DFT results

r2SCAN+rVV10 gives Cu substituting for Sb (CuSb) (site 1 of 2) in hexagonal GST-147 (25% Cu) a cell parameter along the c axis of 22.83 Å, an average distance from the dopant site to its 6 nearest neighbors of 2.850 Å and a volume change per atom of -6.328 %.

SCAN+rVV10 predicts that the (110) surface of Zn2SnO4 (Cmmm) (9.6 Å film) (remark: doubtful: it includes the strain energy of another functional's geometry) has a γ_surf of 0.71 J/m2.

GAM gives the neutral F self-interstitial (F_i) in CsHPtF6 (C2, no. 5) (36-atom cell, from the pure elements) (remark: doubtful: it includes the strain energy of another functional's geometry) a ΔEf of -0.67 eV.

r²SCAN gives a (010)-oriented Sc4AuSe3 surface (P2/c, no. 13) (7.7 Å film) an E_vac − EF of 3.46 eV.